Formula  Space group  Case  Functional  Remark  Result
F/a-SiO₂ at 4.1 F atoms nm⁻²  -  O atom (bonded to H and P; donating an H bond to F) of intact adsorbed BuPO3H2, θ = 0.69 nm⁻²  r2SCAN ΔSCF on r2SCAN+rVV10 geometries  its lab check passed, but had no case like this; one small patch, and a learned potential made the glass; the surface is metastable, as it has a lower form  O 1s BE (vs. E_vac of the adsorbate-free surface, one-point calibration to experiment) 540.44 eV; XPS chemical shift of O 1s from the substrate component 1.64 eV; O 1s XPS shift due to initial-state effects, measured from the substrate's own peak 1.32 eV; O 1s XPS shift due to final-state effects, measured from the substrate's own peak 0.32 eV
o-hafnium oxide  No. 29  H interstitial next to interstitial O (Hᵢ–Oᵢ), charge -1, at a 3-fold site of O, C1 symmetry, local vibrational mode: the highest of 3, mainly a stretch of O-H  HSE06 at r2SCAN's lattice  rough, as the stretch pulls hard on its neighbours  harmonic vibrational frequency 3407 1/cm